V4InAlC2 (space group #187); LDA; DOS near EF (about ±0.2 eV) 0.610 states/eV per atom